Simulation summary

At the r²SCAN+rVV10 level, the band of the antisymmetric C-H stretch of CH2 bonded to two C (2 modes per cell) at the reacting site after the step O-H* + SiMe3(NC4H8) → O-SiMe2(NC4H8)* + CH4 on a-SiO2 with 4.1 surface OH sites per nm² (1.5 nm² per periodic cell) (remark: one small patch, and a learned potential made the glass; the product may have lower forms) shows an avg. bond length (stretching bonds) of 1.092 Å, a bond-parallel Cartesian force constant k_∥ between the two bonded atoms of 30.1 eV/Å² and a relative weight of the specified vibration in the band of 73 %. According to r²SCAN, α-Ga2O3 (R-3c) containing 2.6×10²¹ cm⁻³ substitutional Zr on Ga sites (6.25% site fraction) (non-SOC calculation, ordered array of neutral impurities, host at its undoped r2SCAN lattice constants) (remark: not checked against measurements; one dopant per cell can't show mixed charge states) has a number of conduction-band electrons per donor of 1. According to harmonic transition-state theory on optB88-vdW//rev-vdW-DF2, the elementary step AlFI2* + * → AlFI* + I* on Ni2Al3(10-11) with Al termination (remark: the same calculation in rev-vdW-DF2 missed its lab check on barriers) has a base-10 logarithm of the forward reaction rate constant in s⁻¹ at 200 °C of 8.5, a base-10 logarithm of the forward reaction rate constant in s⁻¹ at 300 °C of 9.1, a base-10 logarithm of the forward reaction rate constant in s⁻¹ at 400 °C of 9.6, a log10 of the backward rate constant in site⁻¹ s⁻¹ at 300 °C and unit coverages of 8.3 and a log10 of the reaction probability per incident gas molecule at 300 °C of 0.0. At the RPBE on r²SCAN geometries level, a Be_Ta center in TaN (tantalum nitride) (P-6m2) (chemical potentials bounded by the elemental phases or spontaneous vacancy formation, competing compounds not considered) (remark: not checked against measurements) shows a Be impurity formation energy in the Ta-rich limit, referenced to bulk Be of 3.13 eV and a Be impurity formation energy in the N-rich limit, referenced to bulk Be of 1.24 eV.